First-principles data

When monoclinic AgY2F8 (C2/m, monoclinic) (same cell size and shape as La2AgF8) is calculated with PET-MAD-S 1.6 (machine-learned potential), the wavenumber of the lowest-lying optical phonon at the Brillouin zone centre (negative if imaginary) is 59.81 cm⁻¹.
When orthorhombic Ba4SeS2Te (Pmmm, orthorhombic) is calculated with DFT-PBEsol, the wavenumber of the lowest-lying optical phonon at the Brillouin zone centre (negative if imaginary) is 41.14 cm⁻¹.
When tetragonal AlCuY2 (P4/mmm, tetragonal) is calculated with hybrid DFT (HSE06), the wavenumber of the lowest-lying optical phonon at the Brillouin zone centre (negative if imaginary) is 104.1 cm⁻¹.
When Ba2FeInO6 (Fm-3m) is calculated with DFT-PBEsol (remark: not the ground state), the wavenumber of the lowest-lying optical phonon at the Brillouin zone centre (negative if imaginary) is 90.14 cm⁻¹.
When rhombohedral SrBaS2O8 (R-3, rhombohedral) is calculated with DFT (r2SCAN), the wavenumber of the lowest-lying optical phonon at the Brillouin zone centre (negative if imaginary) is 71.03 cm⁻¹.
When orthorhombic MoTaN2 (Pmm2, orthorhombic) is calculated with DFT-PBEsol, the wavenumber of the lowest-lying optical phonon at the Brillouin zone centre (negative if imaginary) is 175.8 cm⁻¹, the λ_e-ph is 0.486 and the electronic mean free path ℓ at room temperature is 6.333 nm.
We ran DFT-PBEsol on monoclinic Ca2Ge2PAs3 (C2, monoclinic) and found that its wavenumber of the lowest-lying optical phonon at the Brillouin zone centre (negative if imaginary) is 49.43 cm⁻¹.
We ran DFT (r2SCAN) on Pb2HgZn3O6 (P3m1) and found that its wavenumber of the lowest-lying optical phonon at the Brillouin zone centre (negative if imaginary) is -33.88 cm⁻¹.